First-principles data

We ran r2SCAN+rVV10 on an isolated Al atom on 2×1-reconstructed Si(100) with each dimer atom capped by one Cl (remark: this method missed its lab check on barriers; a lower site between the capping atoms may have been missed; may depend on the cell and k-mesh) and found that its lowest-barrier direction's hop activation energy is 0.370 eV.
When the reaction Al(CH3)* + F* + Al(CH3)3(g) → Al(CH3)2* + AlF(CH3)2(g) at a top Al atom (originally bonded to 5 F) on fivefold-coordinated site on the α-AlF3 (01-12) surface (surface area of 1.92 nm² per cell) is calculated with RPBE//r2SCAN+rVV10 (remark: not checked against measurements; a state may be metastable), the reaction energy of ligand uptake is 0.87 eV.
When Ta5Ge3 (I4/mcm, No. 140) (structure optimized with r2SCAN) is calculated with r2SCAN + spin-orbit coupling, the average carrier speed at the Fermi level is 3.06 ×10⁵ m/s.
We ran HSE06-D3(BJ)//r2SCAN+rVV10 on the etch step (*N)2(*NH)Si(NH2) + HF(g) → (*N)2(*NH)SiF + NH3(g) (HF replacing NH2, with a neighbouring group of the surface as the proton's relay) on a-Si3N4 surface model with 4.3 NH2 sites and 4.3 NH sites per nm² (reacting Si initially has N nearest neighbors at 1.71, 1.71, 1.81 and 1.85 Å and loses its bond to the one at 1.71 Å, 1.16 nm² cell) (remark: r2SCAN+rVV10 missed its lab check on barriers; its edge-sharing tetrahedra may be unusually reactive; one patch of a glass that a learned potential made; one site of one small amorphous model; other bonds change too; the surface is metastable, as it has a lower form) and found that its activation barrier (from an intermediate) is 1.40 eV, its E(TS) − E(separated reactants) is 0.46 eV and its ΔE‡_rev (from an intermediate) is 1.77 eV.